Simulation summary

Rb3Mn2Cl7 [I4/mmm, tetragonal]; r2SCAN+U+rVV10 shifted to the HSE06 gap; refractive index at 589 nm (across c) 1.73; refractive index at 589 nm (along c) 1.72
Ta3Nb4In [P4/mmm, tetragonal]; DFT (r2SCAN); nearest neighbours (Ta–Nb) 2.84 Å; nearest neighbours (Nb–In) 2.92 Å
Ce2Zn5Sn [Cmcm]; DFT (r2SCAN); field gradient Vzz (Sn) -8.25 ×10²¹ V/m²; field gradient's asymmetry (Sn) 0.20
VCr2Pt9 [P4/mmm, tetragonal]; DFT (r2SCAN); shear modulus 100 GPa; Young's modulus 265 GPa; Poisson ratio 0.32; density 17.9 g/cm³; hydrostatic bulk modulus 244 GPa; universal anisotropy index 0.18
Ca2IrCuN [P4/mmm]; DFT (r2SCAN); field gradient Vzz (Ca) -4.15 ×10²¹ V/m²; field gradient's asymmetry (Ca) 0.66; quadrupole coupling size (Ca) 4.10 MHz; highest NQR line (Ca) 0.837 MHz; field gradient Vzz (Cu) -0.62 ×10²¹ V/m²; field gradient's asymmetry (Cu) 0.00
K2Ag2SiS4 [Fddd, orthorhombic]; DFT (r2SCAN); band centre from the valence band top (filled shells, S 3p) -2.40 eV
EuSiN2 [I-42d, tetragonal]; DFT (r2SCAN); mean electron mass 1.20 m_e
SrRuO3 [P2_1/m, monoclinic]; DFT (r2SCAN); largest spin moment within a sphere 0.97 μB; vs experiment: SrRuO3 (perovskite, Pnma): ordered moment = 1.4 μB (for Ru, neutron diffraction)
AuZn12Ga6 [R-3, rhombohedral]; DFT (r2SCAN); states at the Fermi level per eV per atom of its element (Au 5d) 0.055; states at the Fermi level per eV per atom of its element (Zn 3d) 0.009; states at the Fermi level per eV per atom of its element (Ga 4s) 0.093; states at the Fermi level per eV per atom of its element (Ga 4p) 0.41
V6SnGe [Pm-3, cubic]; DFT (r2SCAN); field gradient Vzz (Ge) -0.34 ×10²¹ V/m²; field gradient's asymmetry (Ge) 0.35; quadrupole coupling size (Ge) 1.59 MHz; highest NQR line (Ge) 0.262 MHz
La3Y5Se8 [R-3m]; r2SCAN+rVV10; colour CIELAB (L*) 73; colour CIELAB (a*) 1; colour CIELAB (b*) 37; colour CIELAB (C*) 37
PSeBr [P21/c]; r2SCAN+rVV10; hole mass (at 21° from the normal to the bc plane) 0.86 m_e; hole mass (along [10−1]) 3.2 m_e; hole mass (along b) 4.5 m_e